DFT results

CaZrIrO6 (P-31c) by r2SCAN → mean atomic spin moment of iridium including its induced spin density 2.87 μB
BaRu2O8 (C2/m) by r2SCAN → mean atomic spin moment of ruthenium including its induced spin density 0.99 μB
AlRuO4 (P21/c, no. 14) by r2SCAN → mean atomic spin moment of ruthenium including its induced spin density 2.58 μB
MnInPaO6 (P312) by r²SCAN+U → mean atomic spin moment of manganese including its induced spin density 3 μB
Ra2VF6 (P21/c, no. 14) by r²SCAN+U → mean atomic spin moment of vanadium including its induced spin density 3 μB
BiCoF6 (P-1, no. 2) by r²SCAN+U → mean atomic spin moment of cobalt including its induced spin density 4 μB
TlAgFe2Cl8 (R-3, no. 148) by r²SCAN+U+rVV10 → mean atomic spin moment of iron including its induced spin density 5 μB
BaCo3(CO3)4 (R3, no. 146) by r²SCAN+U (remark: Some of its fitted couplings may be false, so none of these values can be relied on) → mean atomic spin moment of cobalt including its induced spin density 3 μB
BaTiCuAs2 (I-4m2, no. 119) by r2SCAN → mean atomic spin moment of titanium including its induced spin density 0.82 μB
PdSbO4 (I41md, no. 109) by r2SCAN → mean atomic spin moment of palladium including its induced spin density 0.99 μB
MnPF (P-1) by r2SCAN → mean atomic spin moment of manganese including its induced spin density 4.3 μB
Ca2MnTiO6 (I4/m, no. 87) by r²SCAN+U → mean atomic spin moment of manganese including its induced spin density 3 μB